First-principles data

Formula; System; Method; Remark; Shift in Hf 4f core-electron binding energy (CEBE) on going from HfF4 gas (vacuum-level zero) to the solid (Fermi-level zero) [eV]
monoclinic HfO2(001) between Ti3AlC(001) electrodes; "Hf atom (bonded to 5 O at 1.97 to 2.30 Å and 1 B at 2.58 Å; bonded to the added B; 2.6 Å into the monoclinic HfO2(001) from the electrode's outer plane) at interstitial B (0.6 Å outside the electrode's outer plane) in a stack"; LAK ΔSCF on r2SCAN geometries; "atoms' shifts narrowly missed their lab check; one small model of the interface; the stack's own moments are left out; a final state screened by an electron from the metal, up to 1 eV under the poorly screened one; the oxide's binding energies are probably too high"; -8.86
o-Hf0.5Zr0.5O2 layer with TiN(111) contacts on both sides and a surplus of 5.6 O atoms per nm²; "Hf atom (bonded to 6 O at 2.05 to 2.37 Å and 1 N at 2.09 Å; bonded to the added N; 2.8 Å into the orthorhombic Hf0.5Zr0.5O2 from the electrode's outer plane that the polarization points towards) at interstitial N (1.5 Å outside the electrode's outer plane that the polarization points towards) in a stack"; LAK ΔSCF on r2SCAN geometries; "atoms' shifts narrowly missed their lab check; one small model of the interface; the oxide has a head-to-head domain wall; includes a wider rearrangement of the stack; a final state screened by an electron from the metal, up to 1 eV under the poorly screened one; the oxide's binding energies are probably too high"; -8.43
monoclinic HfO2(010) between TiN(001) electrodes with 3.7 more O per nm²; "Hf atom (bonded to 7 O at 2.15 to 2.28 Å and 1 N at 2.19 Å; bonded to the added N; 3.1 Å into the monoclinic HfO2(010) from the electrode's outer plane) at N on O's site (2.1 Å into the monoclinic HfO2(010) from the electrode's outer plane) in a stack"; r2SCAN ΔSCF; "atoms' shifts narrowly missed their lab check; one small model of the interface; the oxide's binding energies are probably too high"; -8.30
Pt(111)-electrode/monoclinic HfO2(010)/Pt(111)-electrode structure; "Hf atom (bonded to 4 O at 1.97 to 2.08 Å, 1 Pt at 2.67 Å and 1 N at 2.74 Å; bonded to the added N; 2.5 Å into the monoclinic HfO2(010) from the electrode's outer plane) at interstitial N (1.2 Å outside the electrode's outer plane) in a stack"; LAK ΔSCF on r2SCAN geometries; "atoms' shifts narrowly missed their lab check; one small model of the interface; the oxide's binding energies are probably too high"; -9.18